Simulation summary

## InAlScYN4 [Pmm2]
HSE06 results
computed energy gap: 2.38 eV

## GaNiS2Br2 [Pmm2], neutral vacancy on the S sublattice (site 2 of 2), supercell size: 24 atoms, reference: pure elements
PET-OMat-S (machine-learned potential) results
remark: doubtful: it includes the strain energy of another functional's geometry
formation enthalpy: 0.55 eV